A sheet of HfZrSe2Te2 (uniaxially strained by -2% along a shortest lattice vector) was studied in DFT (PBE), where its in-plane transverse strain equals 0.453 %.